Computed values

Within Vashishta (force field), 4H-SiC (+1.2% shear strain between [1-100] and [0001]) is found to have an energy relative to the unstrained cell of 0.597 meV/atom and a shear stress of 1.504 GPa.
Within GFN1-xTB (tight binding), Ga$_{5}$N$_{4}$Sb (space group R3m, #160) (-0.5% biaxial strain in the (0001) plane) is found to have an energy relative to the unstrained cell of 0.439 meV/atom and a mean in-plane stress, positive in tension of -0.964 GPa.
Within GGA-PBEsol, ordered AgAlS$_{1.5}$Te$_{0.5}$ (space group C2, #5) (+1.6% uniaxial strain along [001], other dimensions held) is found to have an energy relative to the unstrained cell of 1.459 meV/atom and a uniaxial stress, positive in tension of 1.339 GPa.
Within HSE, zirconium niobium iron phosphide (ZrNbFe$_{2}$P$_{2}$) (space group Pmn2$_{1}$, #31) (+1.5% shear strain between [001] and [010]) is found to have an energy relative to the unstrained cell of 1.516 meV/atom and a shear stress of 2.505 GPa.
HfZrTiNi4As3P (space group Pm) (+1% biaxial strain in the (001) plane) was studied in MACE-MPA-0 (machine-learned potential), where its energy relative to the unstrained cell equals 2.071 meV/atom and its mean in-plane stress, positive in tension equals 2.126 GPa.
C$_{3}$Si$_{7}$ (space group Cm, #8) (+2.4% biaxial strain in the (001) plane) was studied in MEAM (force field), where its energy relative to the unstrained cell equals 12.50 meV/atom and its mean in-plane stress, positive in tension equals 5.781 GPa.
indium sulfide (In$_{6}$S$_{7}$) (space group P2$_{1}$/m, #11) (-0.75% biaxial strain in the (001) plane) was studied in GGA-PBEsol, where its energy relative to the unstrained cell equals 0.721 meV/atom and its mean in-plane stress, positive in tension equals -0.651 GPa.
SiO2 (space group P21) (+3% shear strain between [100] and [010]) was studied in non-SCC DFTB (tight binding), where its energy relative to the unstrained cell equals 1.070 meV/atom and its shear stress equals 0.825 GPa.
Within PET-OMat-S (machine-learned potential), Ag6SeO6 (space group R-3) (+2% biaxial strain in the (11-20) plane) is found to have an energy relative to the unstrained cell of 2.127 meV/atom and a mean in-plane stress, positive in tension of 1.177 GPa.
Al5P4Sb (space group R3m) (-0.75% uniaxial strain along [0001]) was studied in r²SCAN, where its energy relative to the unstrained cell equals 0.602 meV/atom and its uniaxial stress, positive in tension equals -1.126 GPa.
ZrSe3 (space group P21/m) (+1.6% uniaxial strain along [001]) was studied in GFN1-xTB (tight binding) (remark: doubtful: it relaxed to a cell whose proportions differ from the given one's by over 8%), where its energy relative to the unstrained cell equals 0.723 meV/atom and its uniaxial stress, positive in tension equals 0.620 GPa.
titanium iridium nickel silicide (Ti$_{3}$IrNi$_{3}$Si$_{5}$) (space group R3m, #160) (+1% biaxial strain in the (0001) plane) was studied in PET-OMat-S (machine-learned potential), where its energy relative to the unstrained cell equals 1.790 meV/atom and its mean in-plane stress, positive in tension equals 1.847 GPa.
Within SevenNet-0 (machine-learned potential), Rh<sub>8</sub>IrRuV<sub>2</sub> (space group No. 12) (+3.6% [100]/[010] shear strain) is found to have an energy relative to the unstrained cell of 5.168 meV/atom and a shear stress of 3.303 GPa.
Zn2Gd (space group Fd-3m) (-1% uniaxial strain along [110]) was studied in PET-OMat-S (machine-learned potential), where its energy relative to the unstrained cell equals 0.550 meV/atom and its uniaxial stress, positive in tension equals -0.898 GPa.
platinum oxide (PtO$_{2}$) (space group Pa$\bar{3}$, #205) (-2.4% biaxial strain in the (111) plane) was studied in mBEEF, where its energy relative to the unstrained cell equals 23.53 meV/atom and its mean in-plane stress, positive in tension equals -16.06 GPa.
Within GGA-PBEsol, body-centered cubic W (-2.25% uniaxial strain along [111]) (remark: doubtful) is found to have an energy relative to the unstrained cell of 12.04 meV/atom.
ordered Na$_{0.5}$Li$_{0.5}$ScS$_{2}$ (space group P3m1, #156) (-4.5% biaxial strain in the (0001) plane, other dimensions held) was studied in PET-OMAD-S (machine-learned potential), where its energy relative to the unstrained cell equals 39.36 meV/atom and its mean in-plane stress, positive in tension equals -8.188 GPa.
Within r2SCAN+rVV10, GeAs$_{2}$Te$_{4}$ (space group R$\bar{3}$m, #166) (-2% uniaxial strain along [11-20]) is found to have an energy relative to the unstrained cell of 2.856 meV/atom and a uniaxial stress, positive in tension of -1.691 GPa.
rock-salt YN (+2.25% shear strain between [001] and [110]) was studied in WC, where its energy relative to the unstrained cell equals 2.920 meV/atom and its shear stress equals 2.889 GPa.
A15 SnV$_{3}$ (-3.6% uniaxial strain along [111], other dimensions held) was studied in PET-MAD-S 1.6 (machine-learned potential), where its energy relative to the unstrained cell equals 14.43 meV/atom and its uniaxial stress, positive in tension equals -8.899 GPa.
Within GGA-PBEsol, intermetallic Ba$_{2}$Au$_{4}$Zn$_{3}$Ga (space group P$\bar{4}$m2, #115) (+1.5% biaxial strain in the (001) plane) (remark: doubtful) is found to have an energy relative to the unstrained cell of 0.874 meV/atom.
ZnCdHg3S2Te3 (space group Pm) (+1% biaxial strain in the (001) plane) was studied in SOGGA, where its energy relative to the unstrained cell equals 1.362 meV/atom and its mean in-plane stress, positive in tension equals 0.814 GPa.
Within GGA-PBEsol, wurtzite-stannite SnHgAg$_{2}$Se$_{4}$ (-1% uniaxial strain along [001]) is found to have an energy relative to the unstrained cell of 0.509 meV/atom and a uniaxial stress, positive in tension of -0.582 GPa.
Within rigid-ion Morse (force field), LiNbO3-type TiMgO$_{3}$ (space group R3c, #161) (+2.25% uniaxial strain along [1-100], other dimensions held) is found to have an energy relative to the unstrained cell of 5.316 meV/atom and a uniaxial stress, positive in tension of 7.177 GPa.